| Formula | Space group | System | Theory | Result |
|---|---|---|---|---|
| CaIn<sub>2</sub>SnO<sub>6</sub> | R3, #146 | ε<sub>biax</sub> = +0.75% in the (10-10) plane | GGA-PBEsol | frequency of the lowest Γ-point optical mode (negative values denote imaginary frequencies) 128.6 1/cm; mean clamped-ion dielectric constant 4.574; n<sub>∞</sub> (orientational average) 2.139 |
| Rh<sub>2</sub>Cu<sub>3</sub> | R-3m, #166 | biaxially strained by +1.5% in the (0001) plane, cell otherwise fixed | PET-MAD-S 1.6 (machine-learned potential) | frequency of the lowest Γ-point optical mode (negative values denote imaginary frequencies) 71.65 1/cm |